Calculated properties

DFT (r2SCAN) predicts that tetragonal Ge3 Ir4 Sr2 Zn1 (P$\bar{4}$m2) has a C11 of 209 GPa, a C12 of 90.5 GPa, a C13 of 110 GPa, a C33 of 196 GPa, a C44 of 55.7 GPa and a C66 of 62.3 GPa.
DFT (r2SCAN) predicts that tetragonal Hf1 Rh3 Ti2 (P4/mmm) has a C11 of 251 GPa, a C12 of 173 GPa, a C13 of 155 GPa, a C33 of 328 GPa, a C44 of 51.2 GPa and a C66 of 53.4 GPa.
DFT (r2SCAN) gives monoclinic KZnBr$_3$·2H$_2$O (P2$_1$/c) a C46 of 0.4 GPa.
DFT (r2SCAN) predicts that trigonal Mo1 Nb2 Ti6 (P$\bar{3}$m1) (remark: elastically unstable) has a C11 of 135 GPa, a C12 of 145 GPa, a C13 of 111 GPa, a C33 of 156 GPa, a C44 of 20.4 GPa and a C14 of 13.5 GPa.
r²SCAN+U+rVV10 gives monoclinic Cl8 Ga2 Ni1 (C2/c) a C46 of -3.7 GPa.
DFT (r2SCAN) gives hexagonal Co1 Rh1 Ta1 (P6$_3$/mmc) a C11 of 432 GPa, a C12 of 213 GPa, a C13 of 121 GPa, a C33 of 482 GPa and a C44 of 70.0 GPa.
DFT (r2SCAN) gives orthorhombic Cu1 In1 S2 (Pnma) a C44 of 25.4 GPa, a C55 of 31.5 GPa and a C66 of 26.7 GPa.
DFT (r2SCAN) predicts that monoclinic Ca3 Cu2 Sn4 (C2/m) has a C11 of 74.6 GPa, a C12 of 48.6 GPa, a C13 of 31.0 GPa, a C22 of 100 GPa, a C23 of 20.6 GPa and a C33 of 110 GPa.
r²SCAN+rVV10 gives triclinic As2 Au1 F12 (P$\bar{1}$) a C11 of 23.2 GPa, a C12 of 10.9 GPa, a C13 of 15.6 GPa, a C22 of 49.0 GPa, a C23 of 16.5 GPa and a C33 of 37.6 GPa.
DFT (r2SCAN) gives α-Li$_3$BN$_2$ a C11 of 164 GPa, a C12 of 73.1 GPa, a C13 of 37.9 GPa, a C33 of 90.9 GPa, a C44 of 45.6 GPa and a C66 of 91.3 GPa.
DFT (r2SCAN) gives tetragonal In1 La2 Pt3 Si4 (P$\bar{4}$m2) a C11 of 207 GPa, a C12 of 86.1 GPa, a C13 of 104 GPa, a C33 of 204 GPa, a C44 of 69.8 GPa and a C66 of 49.8 GPa.
r²SCAN+U predicts that triclinic Bi1 Cr2 O6 Sr1 (P1) has a C45 of 2.1 GPa, a C46 of -3.7 GPa and a C56 of -1.4 GPa.
DFT (r2SCAN) gives Ta3NbMn2 (P4/mmm) a C11 of 381 GPa, a C12 of 161 GPa, a C13 of 161 GPa, a C33 of 309 GPa, a C44 of 91.0 GPa and a C66 of 73.9 GPa.
DFT (r2SCAN) predicts that tetragonal Fe1 In1 Pd6 (P4/mmm) has a C11 of 211 GPa, a C12 of 152 GPa, a C13 of 152 GPa, a C33 of 208 GPa, a C44 of 76.9 GPa and a C66 of 76.3 GPa.
DFT (r2SCAN) predicts that orthorhombic Hf2 Pt3 Rh3 (Pmmm) has a C44 of 157 GPa, a C55 of 157 GPa and a C66 of 156 GPa.
r²SCAN+rVV10 gives monoclinic C1 I1 Y1 (C2/m) a C11 of 80.1 GPa, a C12 of 16.1 GPa, a C13 of 13.7 GPa, a C22 of 103 GPa, a C23 of 10.5 GPa and a C33 of 40.7 GPa.
DFT (r2SCAN) predicts that Ca3GaN (Pm-3m) has a C11 of 103 GPa, a C12 of 30.6 GPa and a C44 of 43.4 GPa.
DFT (r2SCAN) gives orthorhombic Pt1 Rh2 Te2 (Ibam) a C11 of 217 GPa, a C12 of 106 GPa, a C13 of 98.9 GPa, a C22 of 216 GPa, a C23 of 93.1 GPa and a C33 of 285 GPa.
r²SCAN+U predicts that monoclinic Cr1 Fe4 La1 O15 Sr4 (Cm) has a C44 of 85.0 GPa, a C55 of 91.0 GPa, a C66 of 95.0 GPa, a C15 of 21.5 GPa, a C25 of -6.7 GPa and a C35 of -0.9 GPa.
DFT (r2SCAN) gives CdZn3S4 (P-43m) a C11 of 96.6 GPa, a C12 of 61.4 GPa and a C44 of 40.4 GPa.
DFT (r2SCAN) predicts that KSbP2S6 (P21) has a C11 of 29.3 GPa, a C12 of 9.7 GPa, a C13 of 11.2 GPa, a C22 of 18.9 GPa, a C23 of 11.3 GPa and a C33 of 24.0 GPa.
DFT (r2SCAN) gives monoclinic Fe1 Y3 Zn1 (C2/m) a C11 of 84.2 GPa, a C12 of 37.1 GPa, a C13 of 32.5 GPa, a C22 of 74.7 GPa, a C23 of 40.2 GPa and a C33 of 86.3 GPa.
r²SCAN+rVV10 predicts that triclinic C$_7$H$_2$BrF$_4$NO (P$\bar{1}$) has a C24 of -2.7 GPa, a C25 of -1.1 GPa, a C26 of 6.6 GPa, a C34 of -4.4 GPa, a C35 of 18.6 GPa and a C36 of 0.4 GPa.
DFT (r2SCAN) predicts that tetragonal Ga1 Pd1 Zr4 (I422) has a C11 of 169 GPa, a C12 of 98.2 GPa, a C13 of 100 GPa, a C33 of 145 GPa, a C44 of 34.8 GPa and a C66 of 1.7 GPa.
DFT (r2SCAN) predicts that Na5GeP3 (P21/c) has a C11 of 62.2 GPa, a C12 of 19.2 GPa, a C13 of 26.3 GPa, a C22 of 49.8 GPa, a C23 of 21.3 GPa and a C33 of 53.5 GPa.
r²SCAN+rVV10 gives C11H10N4O3 (P-1) a C44 of 17.6 GPa, a C55 of 8.1 GPa, a C66 of 16.1 GPa, a C14 of 2.4 GPa, a C15 of -4.2 GPa and a C16 of 16.9 GPa.
r²SCAN+rVV10 predicts that triclinic C$_7$H$_5$NdO$_7$S (P$\bar{1}$) has a C24 of 2.8 GPa, a C25 of 4.6 GPa, a C26 of 3.9 GPa, a C34 of 13.8 GPa, a C35 of 12.2 GPa and a C36 of 4.4 GPa.
DFT (r2SCAN) predicts that Zr5Al2Te2 (Cmce) has a C11 of 168 GPa, a C12 of 74.7 GPa, a C13 of 62.7 GPa, a C22 of 205 GPa, a C23 of 47.7 GPa and a C33 of 208 GPa.
DFT (r2SCAN) gives Sc2CrSi2 (C2/m) a C44 of 81.1 GPa, a C55 of 74.1 GPa, a C66 of 86.0 GPa, a C15 of 3.5 GPa, a C25 of -1.0 GPa and a C35 of 6.7 GPa.
DFT (r2SCAN) gives triclinic Gd4 Hf3 O12 (P$\bar{1}$) a C24 of 7.3 GPa, a C25 of -5.8 GPa, a C26 of -3.3 GPa, a C34 of 3.8 GPa, a C35 of 22.3 GPa and a C36 of -12.2 GPa.
DFT (r2SCAN) predicts that rhombohedral Fe1 Mn3 Te6 (R3) has a C11 of 77.8 GPa, a C12 of 31.3 GPa, a C13 of 34.3 GPa, a C33 of 62.0 GPa, a C44 of 21.2 GPa and a C14 of -2.2 GPa.
DFT (r2SCAN) predicts that tetragonal Al1 Ga4 Ir1 Sc1 (P4/mmm) has a C11 of 198 GPa, a C12 of 39.6 GPa, a C13 of 83.7 GPa, a C33 of 183 GPa, a C44 of 56.2 GPa and a C66 of 30.7 GPa.